Task: estimate the transition-state theory on ωB97M-V//r2SCAN+rVV10 result for the reaction Ru(dmpd)* + H2 → RuH(dmpd)* + H* (with that H on an atom that held the fragment) on O-Ru(dmpd)*-decorated amorphous HfO2 (6.7 OH per nm²), made by O-H* + Ru(dmpd)2 → O-Ru(dmpd)* + Hdmpd (1.19 nm² cell, gas at 10 Pa) (remark: not checked against measurements; one patch of a glass that a learned potential made; the precursor's own reaction is doubtful; the product can fall back, so it assumes a further step that takes 1 s; the product is barely a minimum).
Answer: log10 of the net rate per site in s⁻¹ at 150 °C, ignoring competing reactions -17.5, log10 of the net rate per site in s⁻¹ at 250 °C, ignoring competing reactions -16.3, log10 of the net rate per site in s⁻¹ at 350 °C, ignoring competing reactions -15.4 and log10 of the net rate per site in s⁻¹ at 450 °C, ignoring competing reactions -14.8

Task: estimate the transition-state theory on r2SCAN+rVV10 result for WF6 adsorbed on a full inhibitor layer of acetylacetone (enol) (bound by Hacac → C5H7O2* + ½ H2; 2.7 per nm²) on bare (110) face of tungsten (1.48 nm² cell) (remark: not checked against measurements; the adsorbed precursor is ionized, so this holds only at about one per cell; with estimated vibrations).
Answer: Arrhenius activation energy for molecular desorption (400 °C) 0.64 eV, lg(A/s⁻¹) for desorption of the undissociated molecule, T = 400 °C 15.5, lg(k_des/s⁻¹), molecular desorption, T = 250 °C 9.3, lg(k_des/s⁻¹), molecular desorption, T = 400 °C 10.7 and lg(k_des/s⁻¹), molecular desorption, T = 550 °C 11.6

Task: estimate the r2SCAN+rVV10 result for the reaction Si-H* + Hf(MeCp)2Me(OMe) → Si-Hf(MeCp)2(OMe)* + CH4 (Hf(MeCp)2Me(OMe) = methoxo(methyl)bis(methylcyclopentadienyl)hafnium) on α-cristobalite SiO2(101) surface with 4.9 Si-H groups per nm² (1.63 nm² cell).
Answer: dTS(H–C) of the bond formed in the reaction 1.49 Å, dTS(Hf–Si) of the bond formed in the reaction 3.12 Å, dTS(Si–H) of the bond cleaved in the reaction 1.78 Å, dTS(Hf–C) of the bond cleaved in the reaction 2.46 Å and TS imaginary frequency (lower bound) 1060 cm^-1

Q: What does RPBE//r2SCAN+rVV10 give for the reaction Mo(CO)2(NO)* + H2 → Mo(CO)(NO)(H2)* + CO on TiN(111), with a full layer of O in the places of the next N, and H on one O in three, carrying the product of O-H* + Mo(MeCp)(CO)2(NO) → O-Mo(CO)2(NO)* + MeCpH (0.93 nm² cell) (remark: not checked against measurements)?
A: The reaction energy to the adsorbed products, relative to the separated reactants is 1.20 eV, the overall reaction energy, separated reactants to separated products is 1.15 eV and the product desorption energy is -0.05 eV.

Q: What does optB88-vdW//r2SCAN+rVV10 give for the reaction Ru(EtCp)2 → Ru(EtCp)* + EtCp* (Ru(EtCp)2 = bis(ethylcyclopentadienyl)ruthenium) on bare (100) face of copper (1.01 nm² cell) (remark: r2SCAN+rVV10 missed its lab check on barriers)?
A: The saddle-point energy relative to the isolated reactants is 0.90 eV.

Task: estimate the transition-state theory on optB88-vdW//r2SCAN+rVV10 result for the reaction [C2H5S]* + Ru(tmm)(CO)3 → [C2H5S]Ru(tmm)(CO)2* + CO (Ru(tmm)(CO)3 = tricarbonyl(trimethylenemethane)ruthenium) at a full inhibitor layer of diethyl disulfide (bound by Et2S2 → 2 C2H5S*; 2.5 per nm²) on bare (0001) face of ruthenium (1.57 nm² cell, gas at 10 Pa) (remark: not checked against measurements; from a constrained structure, not a true saddle; the final products' energy is unknown; with estimated vibrations).
Answer: log10 of the net rate per site in s⁻¹ at 150 °C, ignoring competing reactions -32.6, log10 of the net rate per site in s⁻¹ at 250 °C, ignoring competing reactions -26.6 and log10 of the net rate per site in s⁻¹ at 350 °C, ignoring competing reactions -22.5